First-principles data

[mTASK] Cs2NaInCl6 (Fm-3m): electron effective mass = 0.73 m0
[DFT-PBEsol] Fr2HfH6 (P-3m1, #164) (remark: doubtful): electron effective mass = 0.88 m0
[DFT-r2SCAN] CdSiO3 (P21/c), -2% uniaxial strain along [010]: electron effective mass = 0.39 m0
[DFT-r2SCAN] Sn3S4Se2, 2D sheet, biaxially strained in plane by +1.5% (remark: doubtful): electron effective mass = 0.37 m0
[DFT-r2SCAN] LiNbO2 (P63/mmc, #194), under uniaxial strain of -3.6% in the [11-20] direction: electron effective mass = 1.28 m0
[DFT-r2SCAN] BaCuPO4 (I-4): electron effective mass = 0.53 m0
[HISS] CAsF5N2OSe2 (P21/c, #14): electron effective mass = 5.06 m0
[DFT-HSE06] NaAg2AlCl6 (Fm-3m, #225): electron effective mass = 0.42 m0
[DFT-PBEsol] Cd2HgZnS4 (Pm), -3% biaxial strain in the (001) plane: electron effective mass = 0.10 m0
[DFT (LDA)] SnPt2S3Se3 (P3m1), -2.4% biaxial strain in the (0001) plane, other dimensions held: electron effective mass = 0.46 m0
[DFT-HSE06] Pb2CdBeSe4 (P3m1, #156): electron effective mass = 0.68 m0
[DFT (LDA)] CuBiO2 (Pma2, #28) (remark: doubtful): electron effective mass = 0.55 m0
[GLLB-SC] SnS2, 2D sheet, biaxially strained in plane by -2.4%: electron effective mass = 0.39 m0
[DFT (LDA)] MgHgZn2Te4 (Aem2): electron effective mass = 0.06 m0
[EV93] wurtzite GaP (P63mc, #186), +4.5% [1-100]/[0001] shear strain (remark: doubtful): electron effective mass = 0.21 m0; vs expt.: GaP (F-43m): electron mass 0.25 m_e (n-type, cyclotron mass, B along [100], pulsed-field cyclotron resonance)
[DFT-PBEsol] IrAsTe (Pca21, #29), under uniaxial strain of -0.75% in the [010] direction: electron effective mass = 0.65 m0